Computed values

Crystal	Symmetry	Case	Theory	Remark	Result
gaseous ZrCl(NMe2)2	-	name: chlorobis(dimethylamido)zirconium	G0W0@ωB97X-D3(BJ)//ωB97X-D3(BJ)	not checked against measurements	binding energy of occupied level 19 counted down from the HOMO, degenerate levels counted once 27.3 eV; binding energy of occupied level 20 counted down from the HOMO, degenerate levels counted once 35.8 eV; binding energy of occupied level 21 counted down from the HOMO, degenerate levels counted once 36.3 eV
Al diffusion along the Σ19 (116)[1-10] symmetric tilt grain boundary in bcc Mo	-	-	RPBE	the same calculation in r2SCAN missed its lab check	substitutional Al energy relative to the most stable Al site there 0.00 eV; substitutional aluminum–molybdenum vacancy pair energy relative to the most stable aluminum state there 0.75 eV; ΔE_int for Al (interstitial or interstitialcy, relative to the most stable Al state there) 0.22 eV
hexagonal lanthanum sesquioxide	-	Si–H defect pair (Si_La–Hᵢ), charge 0, atom: O with 5 La at 2.40 to 2.83 Å, 3.7 Å from the defect	r²SCAN ΔSCF	such values missed their lab check	O 1s binding energy shift with respect to the corresponding site in the pristine bulk -0.28 eV; O 1s binding energy minus its site-averaged value in the defect-free lattice -0.54 eV; initial-state O 1s binding-energy shift with respect to the corresponding site in the pristine crystal -0.35 eV; final-state contribution to the O 1s core-level shift relative to the same site in the perfect crystal 0.07 eV
α-quartz GeO2	P3121	N on O's site, net spin 2 μB at charge +1 and 1 μB at charge 0	hybrid DFT (HSE06)	the same atoms are lower as another defect; such values missed their lab check	PL FWHM (0 K, electron capture, initial charge +1) 0.60 eV
bare monoclinic HfO2(-111)	-	band of the Si-O stretch of O bonded to two Hf and Si (one mode per cell) at the reacting site after the step SiCl4 → SiCl3* + Cl*, 1.3 nm² cell	rev-vdW-DF2	such values missed their lab check in r2SCAN+rVV10; the product may have lower forms	harmonic vibrational wavenumber ν̃ 933 cm⁻¹
amorphous In-Zn-O with In:Zn = 1:2	-	O atom (bonded to 2 In and 1 Zn at 1.89 to 2.09 Å), defect-free, melt-quenched sample 5	DFT (r2SCAN)	such values missed their lab check; a learned potential made the glass	NQCC C_Q for ¹⁷O 4.61 MHz; η (EFG) 0.19
hydroxylated wurtzite ZnO(0001) surface with 5.6 OH per nm² in bridge sites	-	surface O atom (bonded to H and Zn, and to O of the adsorbate; donating an H bond to O; 0.5 Å above the adsorbate-free surface's top heavy atom) beside adsorbed atomic O, coverage = 0.92/nm2	r²SCAN ΔSCF on r²SCAN+rVV10 geometries	the slab has an unscreened polarization field; the slab's own field lowers the top's lines by roughly 0.2 eV against the substrate's; a bond of the surface opens	O 1s initial-state shift vs. the substrate line 1.66 eV
beta-Si3N4	P63/m	Tc on Si's site, net spin 1 μB at charge -2 and 0 μB at charge -3, in a metastable form at charge -3	DD-r²SCAN	one charge is never the lowest (negative U); a lower electronic state was found; such values missed their lab check	vertical photoionisation energy for electron release from charge state -3 1.55 eV; vertical transition energy for radiative hole capture, initial charge state -3 5.40 eV
4H-carborundum	-	Cl–Ga defect pair (ClC–GaSi), ground-state structure at each charge state q	DD-r²SCAN	not checked against measurements	relaxation volume for q = +2, EF at the VBM 13.3 Å3; charge-state +2 relaxation volume, Fermi level pinned to the conduction band edge 14.3 Å3; dΔE_f/dε for (001) in-plane biaxial strain (positive in tension), q = +2, εF = 0 at the VBM -424 meV/%; strain sensitivity of the defect formation energy under [100] uniaxial tensile stress, signed minimum over orientations (q = +2, Fermi level at VBM) -189 meV/%; formation energy change per unit tensile strain under [100] uniaxial stress, highest value over orientations, q = +2, EF at the valence band maximum -159 meV/%
bare, unpassivated amorphous Al₂O₃	-	C atom (bonded to 3 H and C; one of 2 alike) of intact adsorbed acetylacetone (enol), coverage = 0.90/nm2	r²SCAN ΔSCF on r²SCAN+rVV10 geometries	one small patch, and a learned potential made the glass; at best metastable, as a reacted form is lower	C 1s BE (vs. E_vac of the adsorbate-free surface, one-point calibration to experiment) 290.85 eV
zinc telluride	-	interstitial Fe atom (Feᵢ)	r²SCAN+rVV10 with HSE06 band edges	a lower state may be missing; spin-orbit coupling matters here, and is left out; less sure for a partly filled d or f shell; the guest may have taken a host atom's site	(+/0) donor level above the valence band 1.56 eV; (+/0) donor level below the conduction band 0.76 eV; (0/-) acceptor level above the valence band 1.96 eV; (0/-) acceptor level below the conduction band 0.36 eV
non-polar o-HfO₂ (Pbcn) with 3.12% of the O sites empty and no compensating dopant	-	in-plane lattice fixed to that of the (111)-oriented polar phase under +2% biaxial strain, own lowest-energy orientation, Hf₃₂O₆₂ supercell	r²SCAN+rVV10	-	mean Bader net atomic charge on hafnium 2.66 e; mean Bader net atomic charge on oxygen -1.37 e
S diffusion toward the bulk at the Si/Ti-terminated (131) face of TiSi₂ in the C54 phase	-	axes a < b < c, 1.4 S atoms/nm², from its most stable site on the surface to that 2.15 to 4.3 Å deep	rev-vdW-DF2	not checked against measurements; the saddle leads to a state with a displaced host atom	overall barrier height excluding zero-point energy 5.04 eV
diamond cubic Si	Fd-3m	Au on Si's site next to interstitial Fe, charge 0, spin 3/2, about Cs symmetry	PBEsol on HSE06 geometries	another electronic state than HSE06's; not a gapped ground state in this method	total spin population on the Au atoms 0.05 electrons; total spin population on the Fe atoms 2.05 electrons; total spin population on the Si atoms 0.90 electrons
reaction Hf(CH3O)(MeCp)2(CH3)* → Hf(CH3O)(MeCp)2* + CH3* on Si-terminated HfSi(210) (axes b < c < a)	-	-	rev-vdW-DF2	-	length of the breaking Hf-C bond in the transition state 2.87 Å; TS imaginary mode frequency with a frozen slab (absolute value) 156 cm⁻¹; net QTAIM charge on the adsorbate in the transition state -0.22 e; ZPE correction to Ea,fwd -0.04 eV
gaseous Pt(CO)2(thf)⁻	-	doublet, in loosely held pieces, anion of: dicarbonyl(tetrahydrofuran)platinum	ωB97X-D3(BJ)	-	ZPE correction 3.633 eV
missing O atom near the interface of a GeO₂ film on Ge(110)	-	5.2 Å deep in the a-GeO₂ layer measured from interface 1, bonded to 2 Ge	hybrid DFT (HSE06)	one site in one model; shallow levels aren't counted	Fermi-level-independent charge state within the band gap of Ge 0.00 e
amorphous In-Zn-O with In:Zn = 1:1	-	O atom (bonded to 2 In and 2 Zn; 2.83 Å from the defect) at an O vacancy with one H 4.2 Å away (charge +1; as H on metal; the missing O was bonded to 3 In and 1 Zn; the metals nearest to the vacant site are In at 2.0 Å, In at 2.3 Å, In at 2.5 Å, Zn at 2.6 Å and Zn at 2.6 Å)	DFT (r2SCAN)	such values missed their lab check; a learned potential made the glass	NQCC C_Q for ¹⁷O -2.36 MHz; η (EFG) 0.61
LiF(100)	-	ligand transfer F* + SiI(CH3)3 → I* + SiF(CH3)3, which hands I to a top Li atom (originally bonded to 5 F), periodic surface cell, 1.18 nm² in area	transition-state theory on HSE06-D3(BJ)//r²SCAN+rVV10	r2SCAN+rVV10 missed its lab check on barriers; the products lie above the transition state	base-10 logarithm of the forward rate constant in s⁻¹ at 150 °C, with the adsorbed state as the initial state -3.1; base-10 logarithm of the forward rate constant in s⁻¹ at 250 °C, with the adsorbed state as the initial state -0.1; base-10 logarithm of the forward rate constant in s⁻¹ at 350 °C, with the adsorbed state as the initial state 1.9
InGaZnO₄ in the amorphous phase	-	In atom (bonded to 6 O; 3.75 Å from the defect) at an O vacancy with one H 3.5 Å away (charge -1; as H on metal; the missing O was bonded to 3 In and 1 Ga; the metals nearest to the vacant site are In at 1.6 Å, In at 1.8 Å, In at 2.2 Å, Zn at 3.5 Å and Ga at 3.6 Å)	HSE06 on r²SCAN geometries	such values missed their lab check, which had only other elements; a learned potential made the glass; metals trap two of the electrons, and in HSE06 such forms are almost never as stable as charge +1; the sign means little, as η is near 1	¹¹⁵In nuclear quadrupole coupling constant (C_Q) 95 MHz
orthorhombic Hf0.5Zr0.5O2 between TiN(111) electrodes	-	Zr atom (bonded to 4 O at 2.08 to 2.35 Å and 1 Ti at 3.72 Å; 1.9 Å from the defect's centre; 2.8 Å into the orthorhombic Hf0.5Zr0.5O2 from the electrode's outer plane that the polarization points towards) at an O vacancy (4.4 Å into the orthorhombic Hf0.5Zr0.5O2 from the electrode's outer plane that the polarization points towards) in a stack	LAK ΔSCF on r²SCAN geometries	atoms' shifts narrowly missed their lab check; one small model of the interface; the stack's own moments are left out; without the defect, a final state screened by an electron from the metal, up to 1 eV under the poorly screened one; a final state screened by an electron from the metal, up to 1 eV under the poorly screened one	Zr 3d core-level shift (CLS) referenced to the same atom in the defect-free cell -0.35 eV
monoclinic ZrO₂(1̄11) hydroxylated to 4.5 bridging OH/nm²	-	reaction O-Ti(NMe2)3* + H2O → O-Ti(NMe2)2(OH)* + HNMe2 (co-reactant's ligand exchange; following O-H* + Ti(NMe2)4 → O-Ti(NMe2)3* + HNMe2; the grafted Ti is bonded to two O of the surface), simulation box cross-sectional area: 1.33 nm2	r²SCAN+rVV10	not checked against measurements	reactant Ead (negative for exothermic adsorption) -1.20 eV; energy of the separated products relative to the separated reactants -0.59 eV; overall reaction energy at the most favourable site found (isolated reactants → isolated products) -0.86 eV; reaction energy from isolated reactants to adsorbed products (before desorption) -0.50 eV
rutile titanium(IV) oxide	-	O vacancy defect (VO), total magnetic moment 1 μB for q = +1 and 2 μB for q = 0	HISS	depends on the cell's size; from an extrapolated curve; such values missed their lab check	Franck–Condon shift dFC in charge state 0, from the geometry of charge state +1 1.07 eV; S (q = 0, from the q = +1 geometry) 16
amorphous In2O3	-	O atom (of a hydroxyl; neighbours In at 2.17 Å (which has 6 O), In at 2.21 Å (5 O), In at 2.38 Å (6 O); H at 0.971 Å; 0.97 Å from the defect) at interstitial H (charge +1; as a hydroxyl; nearest metals In at 2.7 Å, In at 2.7 Å, In at 2.7 Å, In at 3.2 Å and In at 3.8 Å), 1 eV broadening, energy scale calibrated to ZnO's measured peak	LAK with a full core hole on r²SCAN geometries	not checked against measurements; a learned potential made the glass; the structure isn't a minimum in HSE06	oxygen K-edge photoabsorption cross section at peak 1 of 3 1.53 Mb; O K-edge absorption cross section at the 2nd of 3 peaks 0.84 Mb; absolute height of the 3rd of 3 oxygen K-edge absorption peaks 0.54 Mb